First-principles data

## La2MnRhO6 in C2/m
r2SCAN+U results
single-crystal elastic constant C44: 51.1 GPa
single-crystal elastic constant C55: 65.0 GPa
single-crystal elastic constant C66: 11.0 GPa
single-crystal elastic constant C15: -14.3 GPa
single-crystal elastic constant C25: -23.0 GPa
single-crystal elastic constant C35: -27.6 GPa

## Hg2OI in C2/c
r2SCAN+rVV10 results
single-crystal elastic constant C46: -1.6 GPa